Simulation summary

Q: What does r2SCAN+U with 0 eV on Mn give for α-MnMoO4 (space group C2/m) (u: Mn 0)?
A: The η<sub>OER</sub> is 0.70 V, the Gibbs free energy change for converting adsorbed OH to adsorbed O is 1.93 eV and the OH adsorption free energy is 0.91 eV.